First-principles data

Compound & Symmetry & System & Functional & Remark & Result & experimental value \\
\hline
SiN2 & Pa-3 & +2.4% biaxial strain in the (001) plane & PBEsol & - & mean atomic volume 7.6 Å3/atom & - \\
trigonal Cu$_{8}$Ag & P-31m, No. 162 & under uniaxial strain of +0.5% in the [1-100] direction & r2SCAN & - & mean atomic volume 12.2 Å3/atom & - \\
SrMnIn3 & Pm-3m & +2% uniaxial strain along [001] & HLE16 & - & net magnetic moment μ 0.00 μB per atom & - \\
orthorhombic hafnium pentatelluride & Cmcm, No. 63 & under uniaxial strain of -3% in the [100] direction & r²SCAN+D3(BJ) & - & E$_{strained}$ − E$_{unstrained}$ 6.622 meV atom⁻¹; uniaxial stress σ (positive in tension) -2.439 GPa & - \\
trigonal Al$_{2}$In$_{2}$STe$_{3}$ & P3m1, No. 156 & at the lattice parameters of In$_{2}$Ga$_{2}$STe$_{3}$ & r²SCAN+D3(BJ) & - & mean NN distance 2.645 Å; mean bond length between the Al site and its 4 nearest neighbours 2.640 Å & - \\
triclinic Si$_{2}$H$_{7}$N$_{3}$O$_{2}$ & P-1, No. 2 & - & r²SCAN+D3(BJ) & doubtful & hole effective mass (harmonic mean over directions) 7.579 m_0 & - \\
monoclinic Ni$_{2}$CoMnB$_{4}$ & Pm, No. 6 & - & WC & - & calculated energy band gap 0.00 eV & - \\
rhombohedral ordered MoS$_{1.5}$Se$_{0.5}$ & R3m, No. 160 & - & vdW-DF3-opt2 & - & ΔH$_{f}$ -0.96 eV/atom & - \\
LaWO4 & C2/c & +1% biaxial strain in the (010) plane & r2SCAN & - & unit-cell parameter a 7.065 Å; b lattice parameter 11.49 Å; c lattice constant 5.173 Å; density 7.782 g/cm³; mean NN distance 1.993 Å; minimum distance from O to its nearest neighbors 1.857 Å & - \\
rhombohedral Ga$_{4}$InPAs$_{4}$ & R3m, No. 160 & at p = 2 GPa & HSE06 & - & unit-cell parameter a 4.003 Å; c lattice constant 49.27 Å; density 5.277 g/cm³; mean NN distance 2.426 Å; minimum distance from Ga to its nearest neighbors 2.351 Å; largest Ga–ligand distance in the first coordination shell 2.448 Å & - \\
rhombohedral lead sulfide & R3m, No. 160 & - & HSE06 & - & calculated energy band gap 2.10 eV & PbS (phase not stated): band gap 0.41 eV (bulk crystal) \\
GdCN2F & Cmcm & on the lattice of LaCN2F & PBEsol & - & mean NN distance 1.725 Å; mean bond length between the Gd site and its 9 nearest neighbours 2.592 Å & - \\